Calculated properties

sphalerite ZnSe, Ga_Zn defect, charge +1 by PBEsol → direction-independent on-site spring constant k of gallium 9.1 eV/Å²